Simulation summary

α-Al₂O₃ with a hydroxylated (11̄02) facet carrying terminal OH at 4.1 nm⁻² and bridged OH at 4.1 nm⁻², Br atom (bonded to Al of the surface; accepting an H bond from O) of reacted HBr (split into Br (on Al) and H (on O)), coverage 0.82 per nm² by r2SCAN ΔSCF on r2SCAN+rVV10 geometries (remark: not checked against measurements; other products may be lower) → core-level Br 3d5/2 binding-energy shift (relative to Br bonded to H in gaseous HBr) -3.64 eV, initial-state part of the Br 3d5/2 shift (relative to Br bonded to H in gaseous HBr) -1.74 eV, final-state (screening) part of the Br 3d5/2 shift (relative to Br bonded to H in gaseous HBr) -1.90 eV
bare C54-TiSi2(001), Br atom (bonded to Ti, and to Ti of the surface; Br-Ti 2.87 Å, Br-surface Ti 2.71 Å; one of 2 alike) of intact adsorbed TiBr4, coverage 0.64 per nm² by RPBE ΔSCF on r2SCAN+rVV10 geometries (remark: not checked against measurements; the thin slab distorts; the surface is metastable, as it has a lower form; partly dissociated, with a bond stretched by over 18%) → core-level Br 3d5/2 binding-energy shift (relative to Br bonded to Ti in gaseous TiBr4, after adding the adsorbate-free surface's work function) -3.28 eV